First-principles data

crystal  space group  system  method  remark  result
aluminum nitride (AlN)  -  hafnium–vacancy defect pair (HfAl–VN), charge -1, spin 1/2, about C1 symmetry, nucleus: Al with 4 N at 1.87 to 1.90 Å, 5.3 Å from the atom with the most spin  PBEsol on HSE06 geometries  the isotropic part lacks core polarization  ²⁷Al Fermi contact coupling A<sub>iso</sub> 32.8 MHz; axial part b of the aluminum-27 hyperfine interaction (A∥ = A<sub>iso</sub> + 2b) 1.82 MHz
non-crystalline In-Ga oxide of metal composition In:Ga = 2:1  -  In atom (bonded to 6 O; 3.53 Å from the defect) at an O vacancy holding one H (charge +1; as H on metal; the missing O was bonded to 2 In and 1 Ga; nearest metals Ga at 1.9 Å, In at 2.1 Å, In at 2.7 Å, In at 3.3 Å and In at 3.5 Å)  r2SCAN meta-GGA  not checked against measurements; a learned potential made the glass; without the cell's charged background, about 0.2 eV higher per unit of positive charge; with the core hole its sign may differ  In 1s binding energy shift without final-state effects, relative to the In average in the defect-free film -0.30 eV; ΔE<sub>B</sub>(In 1s, initial state) with respect to the same site in the defect-free cell 0.23 eV
clean (-111) face of HfO<sub>2</sub> in the monoclinic phase  -  surface Hf atom (bonded to 6 O, and to N of the adsorbate; 0.9 Å below the adsorbate-free surface's top heavy atom; one of 2 alike) beside the adsorbed product of the step SiH(NMe2)3 → SiH(NMe2)2* + NMe2*, coverage 0.76 per nm²  r²SCAN on r²SCAN+rVV10 geometries  the product may have lower forms  Hf Bader charge (ground state) 2.63 e; final-state partial charge on Hf from Bader analysis, including the charge of the core hole 2.75 e
TiTaN<sub>2</sub>  I4<sub>1</sub>/amd  oxygen in an interstitial position (O<sub>i</sub>), most stable site, O next to 2 Ti and 2 Ta and 4 N  r2SCAN meta-GGA  the real crystal is probably full of vacancies, unlike this ideal one  lowest of the three local vibrational mode energies of O (host atoms fixed) 80 meV; energy quantum of the second-highest of the three localised oxygen vibrations with the host held fixed 84 meV; highest O vibrational frequency ħω in the rigid-lattice approximation 86 meV
polar Pca2_1 ZrO<sub>2</sub>(001) slab between the (110) faces of two molybdenum electrodes shorted together  -  8 cation planes thick, bcc Mo strained to fit the film, abrupt single-domain model, polarization counted from cubic fluorite, with 1 O removed for each outermost cation at its top interface, polarized toward the top interface  PBEsol on r²SCAN+rVV10 geometries  not checked against measurements; an energy is sensitive to the k-mesh; includes any change in the interface's reconstruction  reduction energy of the stoichiometric interface (relative to O<sub>2</sub> at 0 K, uncorrected) 4.46 eV per O removed
gas-phase dissociation GeCl3(NHMe) → GeCl3 + NHMe  -  -  CCSD(T)//ωB97X-D3(BJ)  not checked against measurements  bond cleavage energy at 0 K 3.46 eV
beta-Ga2O3  C2/m  Pt on Ga's site, charge 0, spin 1/2, on the Ga site with 6 O at a mean 2.00 Å, about C1 symmetry, nucleus: Ga with 6 O at 1.93 to 2.13 Å, 3.13 Å from the atom with the most spin  HSE06 hybrid DFT  the isotropic part lacks core polarization  gallium-69 contact hyperfine constant -16.7 MHz; b(⁶⁹Ga) (axial hf term, A∥ = a + 2b) 0.21 MHz
α-Al2O3  R-3c  Mg on Al's site next to N on O's site, charge +3, spin 1/2, about C1 symmetry, nucleus: O with 3 Al at 1.83 to 1.90 Å and 1 Mg at 1.89 Å, 2.68 Å from the atom with the most spin  HSE06 hybrid DFT  -  ¹⁷O principal hyperfine coupling constant (smallest in magnitude) -0.26 MHz; oxygen-17 hyperfine interaction tensor eigenvalue with the middle absolute value -0.41 MHz; oxygen-17 hyperfine interaction tensor eigenvalue farthest from zero -6.32 MHz; core contribution to the ¹⁷O Fermi contact term 1.33 MHz
rhombohedral Sb2Te3  R-3m  interstitial As  r²SCAN+rVV10 with HSE06 band edges  an unsure finite-size correction; a lower state may be missing; spin-orbit coupling matters here, and is left out; a charge may not be stable; this method missed its lab check  charge-state transition level (−1/+3) referenced to the VBM 0.13 eV; charge-state transition level (−1/+3) under the CBM 0.30 eV
reaction CHC* → CH* + C* on Al/Cu-terminated η2-CuAl(001) (axes b < c < a)  -  -  RPBE//rev-vdW-DF2  the surface itself rearranges  barrier height from the adsorbed reactant to the transition state 1.94 eV
clean GaN(10-10) with adsorbed W(CO)<sub>6</sub>  -  coverage 1.01 per nm², reacted: split into WC6O5 (on Ga and N) and O (on Ga), 1 C-O bond opened  rev-vdW-DF2//r²SCAN+rVV10  not checked against measurements; other products may be lower  reactive adsorption energy relative to the gas-phase molecule (negative = exothermic) -3.56 eV
gas-phase ligand exchange between Ni(CH<sub>2</sub>CHCH<sub>2</sub>)<sub>2</sub> and GeH<sub>4</sub> to form NiH(CH<sub>2</sub>CHCH<sub>2</sub>) and GeH<sub>3</sub>CH<sub>2</sub>CHCH<sub>2</sub>  -  -  PW6B95-D3(BJ)//ωB97X-D3(BJ)  not checked against measurements  enthalpy of reaction at 298 K 154.2 kJ/mol
calcium at the Σ5 (001) twist grain boundary in body-centered cubic molybdenum  -  one solute atom per 0.99 nm²  r2SCAN meta-GGA  only its sign was checked against measurements  Δ(2γ_int) per solute atom in the Rice-Wang model, solute in the as-cleaved position (negative = embrittling) -2.83 eV; ΔW<sub>sep</sub> (solute at its as-cleaved surface site) -0.46 J m⁻²
dissociation of adsorbed CoCl<sub>2</sub> into CoCl* and Cl* on Si-terminated CoSi<sub>2</sub>(111) bearing 5.4 CH<sub>3</sub> per nm²  -  1.12 nm² cell  r²SCAN+rVV10//rev-vdW-DF2  the same calculation in rev-vdW-DF2 missed its lab check on clean surfaces' barriers; the surface itself rearranges; the layer rearranges into a lower form than its reference; the saddle has no imaginary mode on a rigid slab  barrier height from the adsorbed reactant to the transition state 0.55 eV; E<sub>a</sub> of the reverse step, with the products adsorbed apart as the reference 0.79 eV
Si migration at Cu(100) (toward the bulk)  -  1.7 Si atoms/nm², from its most stable site on the surface to that 2.15 to 4.3 Å deep  rev-vdW-DF2  not checked against measurements; a whole plane shifted sideways, so it may depend on the slab's size; the saddle leads to a state with a displaced host atom  overall activation energy (no ZPE) 2.52 eV; zero-point energy correction to the barrier 0 eV; frequency prefactor evaluated at 300 °C 3.2e+12 s⁻¹
quartz-type germanium dioxide  -  aluminum–nitrogen defect pair (AlGe–NO), charge +1, C1 symmetry, local vibrational mode: the 3rd highest of 5 found about its light atoms, in a phonon gap  r2SCAN meta-GGA  its lab check passed, but had no case like this  change in harmonic vibrational frequency on ¹⁵N labelling of the ¹⁴N atom of the defect -3.4 cm⁻¹